Simulation summary

Crystal & Case & Method & Remark & Energy relative to the polar Pca21 film [meV per formula unit] \\
\hline
ZrO$_2$ with the monoclinic P21/c structure, Sc acceptors on 6.25% of the cation sublattice, O-site vacancies (1.56%) providing charge compensation & clamped to the polar phase's (111) plane at +2% biaxial strain, in its own lowest orientation, one quasi-random Zr30Sc2O63 cell & DFT (LDA) & not checked against measurements & -8.1 \\
Hf$_{0.5}$Zr$_{0.5}$O$_2$ with the monoclinic P21/c structure, Y acceptors on 6.25% of the cation sublattice, O-site vacancies (1.56%) providing charge compensation & clamped to the polar phase's (111) plane at +1% biaxial strain, in its own lowest orientation, one quasi-random Hf15Zr15Y2O63 cell & r2SCAN+rVV10 & not checked against measurements; the monoclinic phase is strongly distorted & 55.9 \\
monoclinic HfO$_2$ (P21/c) missing 1.56% of its O atoms, with the resulting vacancies uncompensated & clamped to the polar phase's (111) plane at +2% biaxial strain, in its own lowest orientation, Hf32O63 cell & DFT (r2SCAN) & not checked against measurements & -14.9 \\
polar orthorhombic (Pca21) ZrO2 with Ba on 3.12% of the cation sites and compensating vacancies on 1.56% of the O sites & clamped to the polar phase's (111) plane at +3% biaxial strain, in its own lowest orientation, one quasi-random Zr31BaO63 cell & DFT (r2SCAN) & not checked against measurements & 0.0 \\
monoclinic (P21/c) Hf0.5Zr0.5O2 with La on 6.25% of the cation sites and compensating vacancies on 1.56% of the O sites & clamped to the polar phase's (111) plane at +2% biaxial strain, in its own lowest orientation, one quasi-random Hf15Zr15La2O63 cell & DFT-PBEsol & not checked against measurements & -8.8 \\
P21/c phase of HfO$_2$ & clamped to the polar phase's (111) plane at 0% biaxial strain, in its own lowest orientation & DFT-PBEsol & not checked against measurements; the monoclinic phase is strongly distorted & 35.7 \\
P42/nmc tetragonal ZrO$_2$ containing 6.25% germanium on the metal sites & clamped to the polar phase's (111) plane at +1% biaxial strain, in its own lowest orientation, one quasi-random Zr30Ge2O64 cell & r2SCAN+rVV10 & this method missed its lab check & -15.6 \\
Si-doped m-HfO$_2$ (P21/c), 6.25 cat% Si & clamped to the polar phase's (111) plane at 0% biaxial strain, in its own lowest orientation, one quasi-random Hf30Si2O64 cell & DFT (r2SCAN) & not checked against measurements; the monoclinic phase is strongly distorted & -10.1 \\
P21/c phase of Hf$_{0.5}$Zr$_{0.5}$O$_2$ & clamped to the polar phase's (001) plane at +1% biaxial strain, in its own lowest orientation, one quasi-random Hf16Zr16O64 cell & HSE06 on r2SCAN+rVV10 geometries & not checked against measurements & -58.8 \\
ZrO$_2$ with the monoclinic P21/c structure, Gd acceptors on 6.25% of the cation sublattice, O-site vacancies (1.56%) providing charge compensation & clamped to the polar phase's (001) plane at -2% biaxial strain, in its own lowest orientation, one quasi-random Zr30Gd2O63 cell & HSE06 on r2SCAN+rVV10 geometries & not checked against measurements & -31.0 \\
vacancy-compensated Sr-doped Pca2₁ ZrO$_2$, Sr on 3.12% of cation sites and vacancies on 1.56% of O sites & clamped to the polar phase's (111) plane at -2% biaxial strain, in its own lowest orientation, one quasi-random Zr31SrO63 cell & r2SCAN+rVV10 & not checked against measurements & 0.0 \\
vacancy-compensated Mg-doped Pca2₁ Hf$_{0.5}$Zr$_{0.5}$O$_2$, Mg on 3.12% of cation sites and vacancies on 1.56% of O sites & clamped to the polar phase's (111) plane at -1% biaxial strain, in its own lowest orientation, one quasi-random Zr16Hf15MgO63 cell & DFT (r2SCAN) & not checked against measurements & 0.0 \\
orthorhombic antipolar ZrO$_2$ (space group No. 61, Pbca) containing cerium on 6.25% of its cation sites & clamped to the polar phase's (001) plane at -2% biaxial strain, in its own lowest orientation, one quasi-random Zr30Ce2O64 cell & r2SCAN+rVV10 & not checked against measurements & -39.1 \\
Ti-doped polar orthorhombic ZrO$_2$ (Pca2₁) with Ti on 6.25% of cation sites & clamped to the polar phase's (111) plane at +2% biaxial strain, in its own lowest orientation, one quasi-random Zr30Ti2O64 cell & DFT-PBEsol & not checked against measurements & 0.0 \\
tetragonal (P42/nmc) HfO$_2$:Ba with Ba at a cation-site fraction of 3.12% and compensating V_O at an O-site fraction of 1.56% & clamped to the polar phase's (001) plane at 0% biaxial strain, in its own lowest orientation, one quasi-random Hf31BaO63 cell & DFT (LDA) & the same calculation in r2SCAN+rVV10 missed its lab check; the tetragonal cell is distorted, and is tetragonal only on average & 66.1 \\
Hf$_{0.5}$Zr$_{0.5}$O$_2$ with the monoclinic P21/c structure, Sc acceptors on 6.25% of the cation sublattice, O-site vacancies (1.56%) providing charge compensation & clamped to the polar phase's (111) plane at +1% biaxial strain, in its own lowest orientation, one quasi-random Hf15Zr15Sc2O63 cell & DFT (r2SCAN) & not checked against measurements & 25.7 \\
Ge-doped polar orthorhombic Hf$_{0.5}$Zr$_{0.5}$O$_2$ (Pca2₁) with Ge on 6.25% of cation sites & clamped to the polar phase's (001) plane at -1% biaxial strain, in its own lowest orientation, one quasi-random Hf15Zr15Ge2O64 cell & DFT (LDA) & not checked against measurements & 0.0 \\
Ce-doped m-Hf$_{0.5}$Zr$_{0.5}$O$_2$ (P21/c), 6.25 cat% Ce & clamped to the polar phase's (001) plane at -2% biaxial strain, in its own lowest orientation, one quasi-random Hf15Zr15Ce2O64 cell & HSE06 on r2SCAN+rVV10 geometries & not checked against measurements & -38.2 \\
monoclinic (P21/c) ZrO2 with Ca on 3.12% of the cation sites and compensating vacancies on 1.56% of the O sites & clamped to the polar phase's (001) plane at 0% biaxial strain, in its own lowest orientation, one quasi-random Zr31CaO63 cell & DFT-PBEsol & not checked against measurements & -40.7 \\
monoclinic (P21/c) Hf0.5Zr0.5O2 with Gd on 6.25% of the cation sites and compensating vacancies on 1.56% of the O sites & clamped to the polar phase's (001) plane at -3% biaxial strain, in its own lowest orientation, one quasi-random Hf15Zr15Gd2O63 cell & DFT (r2SCAN) & not checked against measurements & -24.9 \\
polar orthorhombic (Pca21) ZrO2 with Al on 6.25% of the cation sites and compensating vacancies on 1.56% of the O sites & clamped to the polar phase's (001) plane at 0% biaxial strain, in its own lowest orientation, one quasi-random Zr30Al2O63 cell & DFT (LDA) & not checked against measurements & 0.0 \\
Si-doped m-ZrO$_2$ (P21/c), 6.25 cat% Si & clamped to the polar phase's (111) plane at -2% biaxial strain, in its own lowest orientation, one quasi-random Zr30Si2O64 cell & r2SCAN+rVV10 & not checked against measurements; the polar phase is strongly distorted; the monoclinic phase is strongly distorted & -6.9 \\
antipolar orthorhombic Pbca ZrO$_2$ & clamped to the polar phase's (111) plane at -3% biaxial strain, in its own lowest orientation & r2SCAN+rVV10 & not checked against measurements & -23.8 \\
non-polar orthorhombic (Pbcn) HfO2 with Sr on 3.12% of the cation sites and compensating vacancies on 1.56% of the O sites & clamped to the polar phase's (001) plane at -1% biaxial strain, in its own lowest orientation, one quasi-random Hf31SrO63 cell & DFT-PBEsol & not checked against measurements & 67.3 \\
Ce-doped m-HfO$_2$ (P21/c), 6.25 cat% Ce & clamped to the polar phase's (111) plane at -2% biaxial strain, in its own lowest orientation, one quasi-random Hf30Ce2O64 cell & DFT-PBEsol & not checked against measurements; the monoclinic phase is strongly distorted & 7.2 \\
monoclinic (P21/c) HfO2 with Ti on 6.25% of the cation sites & clamped to the polar phase's (111) plane at -1% biaxial strain, in its own lowest orientation, one quasi-random Hf30Ti2O64 cell & DFT (LDA) & not checked against measurements; the monoclinic phase is strongly distorted & 28.8 \\
vacancy-compensated Y-doped Pca2₁ ZrO$_2$, Y on 6.25% of cation sites and vacancies on 1.56% of O sites & clamped to the polar phase's (111) plane at -2% biaxial strain, in its own lowest orientation, one quasi-random Zr30Y2O63 cell & r2SCAN+rVV10 & not checked against measurements & -0.6 \\
polar orthorhombic (Pca21) HfO2 with Ca on 3.12% of the cation sites and compensating vacancies on 1.56% of the O sites & clamped to the polar phase's (001) plane at -3% biaxial strain, in its own lowest orientation, one quasi-random Hf31CaO63 cell & DFT-PBEsol & not checked against measurements & -60.8 \\
tetragonal (P42/nmc) HfO$_2$:Mg with Mg at a cation-site fraction of 3.12% and compensating V_O at an O-site fraction of 1.56% & clamped to the polar phase's (001) plane at -3% biaxial strain, in its own lowest orientation, one quasi-random Hf31MgO63 cell & HSE06 on r2SCAN+rVV10 geometries & the same calculation in r2SCAN+rVV10 missed its lab check; the tetragonal cell is distorted, and is tetragonal only on average & 10.8 \\
antipolar orthorhombic (Pbca) Hf$_{0.5}$Zr$_{0.5}$O$_2$ doped with 6.25 cat.% Al, charge-compensated by oxygen vacancies on 1.56% of the O sites & clamped to the polar phase's (001) plane at -1% biaxial strain, in its own lowest orientation, one quasi-random Hf15Zr15Al2O63 cell & DFT-PBEsol & not checked against measurements & -5.2 \\
orthorhombic antipolar Hf$_{0.5}$Zr$_{0.5}$O$_2$ (space group No. 61, Pbca) containing titanium on 6.25% of its cation sites & clamped to the polar phase's (001) plane at +3% biaxial strain, in its own lowest orientation, one quasi-random Hf15Zr15Ti2O64 cell & DFT-PBEsol & not checked against measurements & -10.1 \\